Simulation summary

a (3 1 -1)-oriented Pd5S2 surface (space group C2/c) was studied in RPBE, where its surface energy equals 0.3 J/m².
The (112) surface of Sn2Nb2O7 (space group I-42d) was studied in r2SCAN (remark: perhaps lowered by a distortion), where its surface energy equals 0.4 J/m².
a (21-30)-oriented Fe3GaSi2 surface (space group P6/mmm) was studied in r2SCAN, where its surface energy equals 2.1 J/m².
a (0 1 1)-oriented Sc4Zr2Cu8Be12Zn3 surface (space group C2/m) was studied in r2SCAN, where its surface energy equals 2.0 J/m².
a (3 3 1)-oriented cubic BP surface was studied in r2SCAN (remark: may be polar), where its surface energy equals 2.4 J/m².
The (102) surface of Ta2Co2AlSb (space group I-42d) (no spin) was studied in r2SCAN+rVV10, where its surface energy equals 2.8 J/m².
a (0 1 -1)-oriented Zn23Be2S24 surface (space group P1) was studied in r2SCAN, where its surface energy equals 0.5 J/m².
a (0 1 5)-oriented CaCdO2 surface (space group Pnma) was studied in r2SCAN (remark: perhaps lowered by a distortion), where its surface energy equals 1.1 J/m².